We ran DFT-HSE06 on double perovskite LiLa2NbO6 (uniaxially strained by +0.5% along [001]) and found that its calculated smallest direct gap is 5.168 eV.
We ran mBJ on NaBa2O6At (Fm-3m, no. 225) and found that its calculated smallest direct gap is 2.852 eV.
When CuGePS (R3m, no. 160) (applied [0001]–[1-100] shear of +4.5%) is calculated with DFT-HSE06 (remark: doubtful), the calculated smallest direct gap is 0.628 eV.
We ran HSE06+D3 on C10H7P3 (P-1) and found that its calculated smallest direct gap is 2.649 eV.